DFT results

- a-InGaZnO$_{4}$ obtained at a quenching rate of 270 K ps⁻¹, O atom (bonded to 2 In and 1 Zn; 3.01 Å from the defect) at an O vacancy holding one H (charge -1; as H on metal; the missing O was bonded to 2 In and 1 Ga; nearest metals Ga at 1.6 Å, In at 2.1 Å, In at 2.7 Å, Ga at 3.5 Å and Ga at 3.6 Å): DFT (r2SCAN) (remark: not checked against measurements; a learned potential made the glass; it may ionize in a larger cell; metals trap two of the electrons, and in HSE06 such forms are almost never as stable as charge +1; without the cell's charged background, about 0.2 eV higher per unit of positive charge; with the core hole its sign may differ) O 1s XPS binding energy shift (initial-state approximation) referenced to the mean of all O sites in the defect-free film -0.46 eV, initial-state ΔBE(O 1s) vs. the same atom without the defect -0.08 eV